DFT results

transition-state theory with Eckart tunneling on ωB97M-V//ωB97X-D3(BJ) gives the gas-phase protolysis VOCl3 + H2O2 → VO(OOH)Cl2 + HCl (remark: this method missed its lab check on rates) a log10 rate constant (cm3 molecule-1 s-1, 100 °C, high-P limit) of -21.3, a log10 rate constant (cm3 molecule-1 s-1, 200 °C, high-P limit) of -19.8, a log10 rate constant (cm3 molecule-1 s-1, 300 °C, high-P limit) of -18.8 and a log10 rate constant (cm3 molecule-1 s-1, 400 °C, high-P limit) of -18.1. transition-state theory with Eckart tunneling on PBE0-D3(BJ)//ωB97X-D3(BJ) predicts that gas-phase protolytic ligand exchange between ZrF4 and CH3CH(CH3)OH forming Zr(CH3CH(CH3)O)F3 and HF (remark: the same calculation in ωB97M-V missed its lab check on rates; overstated, as the saddle lies below the reactants) has a log10 rate constant (cm3 molecule-1 s-1, 100 °C, high-P limit) of -13.9, a log10 rate constant (cm3 molecule-1 s-1, 200 °C, high-P limit) of -14.1, a log10 rate constant (cm3 molecule-1 s-1, 300 °C, high-P limit) of -14.3 and a log10 rate constant (cm3 molecule-1 s-1, 400 °C, high-P limit) of -14.4. transition-state theory with Eckart tunneling on PW6B95-D3(BJ)//ωB97X-D3(BJ) predicts that the gas-phase protolysis Sc(acac)3 + HI → Sc(acac)2I + Hacac (Hacac: acetylacetone (enol), acac: acetylacetonate) (remark: the same calculation in ωB97M-V missed its lab check on rates; overstated, as the saddle lies below the reactants) has a log10 rate constant (cm3 molecule-1 s-1, 100 °C, high-P limit) of -15.0, a log10 rate constant (cm3 molecule-1 s-1, 200 °C, high-P limit) of -15.0, a log10 rate constant (cm3 molecule-1 s-1, 300 °C, high-P limit) of -14.9 and a log10 rate constant (cm3 molecule-1 s-1, 400 °C, high-P limit) of -14.9. transition-state theory with Eckart tunneling on r2SCAN-D4//ωB97X-D3(BJ) predicts that the protolytic elimination of HF from PtF6 + CH3SH to form Pt(CH3S)F5 in the gas phase (remark: the same calculation in ωB97M-V missed its lab check on rates; in ωB97M-V at 300 °C it's limited by collisions, so only an upper bound; one step's saddle wasn't found in DFT; overstated, as the saddle lies below the reactants; strong spin-orbit coupling is left out) has a log10 rate constant (cm3 molecule-1 s-1, 100 °C, high-P limit) of -9.5, a log10 rate constant (cm3 molecule-1 s-1, 200 °C, high-P limit) of -9.4, a log10 rate constant (cm3 molecule-1 s-1, 300 °C, high-P limit) of -9.4 and a log10 rate constant (cm3 molecule-1 s-1, 400 °C, high-P limit) of -9.3. transition-state theory with Eckart tunneling on r2SCAN-D4//ωB97X-D3(BJ) gives the protolytic elimination of HF from ReF6 + H2O2 to form Re(OOH)F5 in the gas phase (remark: the same calculation in ωB97M-V missed its lab check on rates; strong spin-orbit coupling is left out) a log10 rate constant (cm3 molecule-1 s-1, 100 °C, high-P limit) of -20.0, a log10 rate constant (cm3 molecule-1 s-1, 200 °C, high-P limit) of -18.8, a log10 rate constant (cm3 molecule-1 s-1, 300 °C, high-P limit) of -17.9 and a log10 rate constant (cm3 molecule-1 s-1, 400 °C, high-P limit) of -17.3. transition-state theory with Eckart tunneling on PBE0-D3(BJ)//ωB97X-D3(BJ) predicts that the gas-phase ligand exchange Sc(acac)3 + BH3 → ScH(acac)2 + BH2OC(CH3)(CHC(CH3)(O)) (acac: acetylacetonate) (remark: not checked against measurements) has a log10 rate constant (cm3 molecule-1 s-1, 100 °C, high-P limit) of -27.1, a log10 rate constant (cm3 molecule-1 s-1, 200 °C, high-P limit) of -24.4, a log10 rate constant (cm3 molecule-1 s-1, 300 °C, high-P limit) of -22.6 and a log10 rate constant (cm3 molecule-1 s-1, 400 °C, high-P limit) of -21.3. transition-state theory with Eckart tunneling on r2SCAN-D4//ωB97X-D3(BJ) gives the gas-phase ligand exchange HfF4 + SiCl4 → HfClF3 + SiCl3F (remark: not checked against measurements; part of the path wasn't followed, so the barrier may be higher) a log10 rate constant (cm3 molecule-1 s-1, 100 °C, high-P limit) of -21.0, a log10 rate constant (cm3 molecule-1 s-1, 200 °C, high-P limit) of -19.6, a log10 rate constant (cm3 molecule-1 s-1, 300 °C, high-P limit) of -18.7 and a log10 rate constant (cm3 molecule-1 s-1, 400 °C, high-P limit) of -18.1. transition-state theory with Eckart tunneling on PBE0-D3(BJ)//ωB97X-D3(BJ) (ωB97X-V for some structures) predicts that the gas-phase reaction Mo(MeCp)(CO)2(NO) + Si(NH2)4 → Mo(NHSi(NH2)3)(CO)2(NO) + MeCpH (second reactant: a molecular model of an amino group; surface modeled: silicon nitride; MeCpH: 1-methylcyclopentadiene) (remark: not checked against measurements; another of the model's groups binds in the highest saddle, which may lie too low) has a log10 rate constant (cm3 molecule-1 s-1, 100 °C, high-P limit) of -28.1, a log10 rate constant (cm3 molecule-1 s-1, 200 °C, high-P limit) of -25.5, a log10 rate constant (cm3 molecule-1 s-1, 300 °C, high-P limit) of -23.9 and a log10 rate constant (cm3 molecule-1 s-1, 400 °C, high-P limit) of -22.7. transition-state theory with Eckart tunneling on r2SCAN-D4//ωB97X-D3(BJ) gives the gas-phase oxygen atom transfer reaction IrCl3 + N2O → IrOCl3 + N2 (remark: the same calculation in ωB97M-V missed its lab check on rates; needs a change of spin, so may be far slower; strong spin-orbit coupling is left out; a far lower saddle may exist) a base-10 logarithm of the bimolecular rate constant in cm³ molecule⁻¹ s⁻¹ for the triplet path at 100 °C in the high-pressure limit of -15.4, a base-10 logarithm of the bimolecular rate constant in cm³ molecule⁻¹ s⁻¹ for the triplet path at 200 °C in the high-pressure limit of -14.9, a base-10 logarithm of the bimolecular rate constant in cm³ molecule⁻¹ s⁻¹ for the triplet path at 300 °C in the high-pressure limit of -14.5 and a base-10 logarithm of the bimolecular rate constant in cm³ molecule⁻¹ s⁻¹ for the triplet path at 400 °C in the high-pressure limit of -14.2. transition-state theory with Eckart tunneling on PBE0-D3(BJ)//ωB97X-D3(BJ) predicts that the gas-phase abstraction Mo((CH3)3CN)2Cl2 + SiH3 → Mo((CH3)3CN)2Cl + SiH3Cl (remark: not checked against measurements; overstated, as the saddle lies below the reactants) has a log10 rate constant (cm3 molecule-1 s-1, 100 °C, high-P limit) of -9.5, a log10 rate constant (cm3 molecule-1 s-1, 200 °C, high-P limit) of -10.0, a log10 rate constant (cm3 molecule-1 s-1, 300 °C, high-P limit) of -10.6 and a log10 rate constant (cm3 molecule-1 s-1, 400 °C, high-P limit) of -11.0. transition-state theory with Eckart tunneling on ωB97M-V//ωB97X-D3(BJ) predicts that the gas-phase protolysis Ru(CH3)Cp(CO)2 + HCOOH → Ru(HCOO)Cp(CO)2 + CH4 (remark: this method missed its lab check on rates; one step's saddle wasn't found in DFT) has a log10 rate constant (cm3 molecule-1 s-1, 100 °C, high-P limit) of -29.3, a log10 rate constant (cm3 molecule-1 s-1, 200 °C, high-P limit) of -26.2, a log10 rate constant (cm3 molecule-1 s-1, 300 °C, high-P limit) of -24.1 and a log10 rate constant (cm3 molecule-1 s-1, 400 °C, high-P limit) of -22.6. transition-state theory with Eckart tunneling on PBE0-D3(BJ)//ωB97X-D3(BJ) predicts that the gas-phase abstraction B(CH3)3 + CH3 → B(CH2)(CH3)2 + CH4 has a log10 rate constant (cm3 molecule-1 s-1, 100 °C, high-P limit) of -15.8, a log10 rate constant (cm3 molecule-1 s-1, 200 °C, high-P limit) of -15.2, a log10 rate constant (cm3 molecule-1 s-1, 300 °C, high-P limit) of -14.8 and a log10 rate constant (cm3 molecule-1 s-1, 400 °C, high-P limit) of -14.4.